PBEsol on r2SCAN geometries run on ZrSi2 (No. 63), point defect Pt_Zr (remark: not checked against measurements) finished: defect formation energy of dissolved Pt, chemical potentials fixed by bulk Pt and bulk Zr = 2.64 eV
DD-r2SCAN run on quartz (SiO2) (No. 154), Va_Si–Sn_Si, net spin 0 μB at charge -2 and 1 μB at charge -3 (remark: the same atoms are lower as another defect; it has rearranged away from the named sites; one charge is never the lowest (negative U); an unsure charge correction) finished: ΔQ (-2/-3) = 10.81 amu^½ Å, peak atomic displacement for the -2/-3 charge-state pair = 1.24 Å
DFT (r2SCAN) run on non-crystalline Ga-Zn oxide of metal composition Ga:Zn = 1:2, Ga atom (bonded to 4 O; 2.36 Å from the defect) at an O vacancy holding one H (charge +1; as H on metal; the missing O was bonded to 2 Ga and 1 Zn; nearest metals Zn at 1.9 Å, Ga at 2.0 Å, Ga at 2.4 Å, Zn at 3.2 Å and Ga at 3.3 Å) (remark: such values missed their lab check; a learned potential made the glass) finished: ⁷¹Ga C_Q = 24.2 MHz, quadrupolar asymmetry parameter ηQ = 0.49
r2SCAN+rVV10 run on bilayer of PtSSe (S-Pt-Se from the bottom) on PtSSe (Se-Pt-S from the bottom) in AcB CbA stacking, sites lettered from the bottom, anions in capitals (remark: not checked against measurements) finished: calculated E_gap = 1.05 eV
PBEsol + Kubo-Greenwood run on Mo (Im-3m), randomly placed Zn atoms on Mo sites, 3.0 per 100 lattice sites, atoms at rest, averaged over directions finished: ρ0 = 18.9 μΩ cm, specific residual resistivity of the defects ρ0/c = 6.3 μΩ cm per % of sites
ωB97M-V without VV10//ωB97X-D3(BJ) run on gaseous WCl5(NEt2), name: pentachloro(diethylamido)tungsten finished: μ_tot = 6.15 D
DFT (r2SCAN) run on Al3Sc (No. 221), L12 structure, in biaxial tension in (100), equal strains in the plane, free along its normal (remark: not checked against measurements; in r2SCAN an instability sets in before the peak) finished: first-peak true stress of the perfect crystal in biaxial tension = 12.4 GPa, engineering strain at the ideal biaxial strength = 10 %, ideal strength normalized by the biaxial modulus = 0.054
HSE06 + transition-state theory with a kT/h prefactor run on Ga DB (As_2O back-bonded) near Al2O3/In0.5Ga0.5As(001) with cation termination, 0.5 Å into the In0.5Ga0.5As from interface 2, the lower cation-terminated (001) face of In0.5Ga0.5As against Al2O3, total charge 0, reaction: Ga-H + NH3 → Ga-NH2 + H2 (remark: one path at one site in one model; not checked against measurements) finished: base-10 logarithm of the zero-point-corrected forward rate in s⁻¹ at 125 °C = -4.8, base-10 logarithm of the zero-point-corrected forward rate in s⁻¹ at 400 °C = 2.7, common logarithm of the zero-point-corrected back-reaction rate in s⁻¹ at 125 °C = -3.0, common logarithm of the zero-point-corrected back-reaction rate in s⁻¹ at 400 °C = 3.7
hybrid DFT (HSE06) run on rutile GeO2 (No. 136), point defect Os_Ge, in its lowest form at each charge (remark: not checked against measurements) finished: minimum principal component of the elastic dipole tensor, charge state +2, Fermi level at the valence band maximum (positive for expansion) = 5.2 eV, intermediate principal value of the elastic dipole tensor (positive = expansive) for charge state +2, Fermi level at the VBM = 6.6 eV, elastic dipole tensor, max. principal value (q = +2, EF at VBM, > 0 for expansion) = 15.6 eV
DD-PBE0 run on F-doped amorphous In-Ga-O (one F_O, In:Ga = 3:1), at an O site originally bonded to Ga at 1.85 Å, In at 2.17 Å, In at 2.31 Å, In at 2.32 Å, Fermi level at the conduction band minimum, against ½F2 and ½O2 (remark: a learned potential made the glass; not checked against measurements; one site in one model) finished: charged-state formation energy (q = +1) = -0.48 eV
HSE06 ΔSCF on r2SCAN geometries run on GaAs, Zn_Ga–N_As, charge -1, atom: N with 3 Ga at 2.02 Å and 1 Zn at 2.12 Å, part of the defect (remark: such values missed their lab check; one k-point can split like atoms by about 0.3 eV) finished: N 1s core-level binding energy shift relative to substitutional N on the As site in charge state 0 = -0.54 eV
r2SCAN+rVV10 run on adsorbate-free Ir(111), band of the symmetric N-C stretch of CH3 bonded to N (4 modes per cell) at the reacting site after the step Hf(NMe2)4 → Hf(NMe2)3* + NMe2*, 1.0 nm² cell (remark: such values missed their lab check in r2SCAN+rVV10; the product may have lower forms) finished: lower end of the band's harmonic frequency range = 910 cm⁻¹, position of the band's highest-lying mode in the harmonic approximation = 963 cm⁻¹
transition-state theory on PBEsol run on a single O adatom on W(211) (remark: the same calculation in r2SCAN+rVV10 missed its lab check on barriers) finished: jump rate per path in the next-easiest direction after the easiest at 25 °C = 5e-15 s⁻¹, jump rate per path in the next-easiest direction after the easiest at 100 °C = 1.4e-09 s⁻¹, jump rate per path in the next-easiest direction after the easiest at 250 °C = 0.0024 s⁻¹, jump rate per path in the next-easiest direction after the easiest at 400 °C = 6.7 s⁻¹
HSE06 at r2SCAN's lattice run on HfZrO4 (No. 7), Sc_Hf–N_O, polar orthorhombic phase, Hf and Zr in alternate (001) planes, charge +2, at a 3-fold site of O, C1 symmetry, local vibrational mode: the only one (remark: its lab check passed, but had no case like this) finished: harmonic vibrational frequency = 991 cm⁻¹
PBE0-D3(BJ)//ωB97X-D3(BJ) run on the gas-phase dissociative electron attachment e⁻ + LaH(iPr)2 → La(iPr)2 + H⁻ (remark: not checked against measurements) finished: reaction threshold energy from thermochemistry at 0 K = 2.28 eV
DD-r2SCAN run on AlN, H_i–Ti_Al, net spin 1 μB at charge +1 and 0 μB at charge 0, in a metastable form at charge 0 (remark: one charge is never the lowest (negative U); a lower electronic state was found) finished: ΔQ (+1/0) = 1.96 amu^½ Å, peak atomic displacement for the +1/0 charge-state pair = 0.21 Å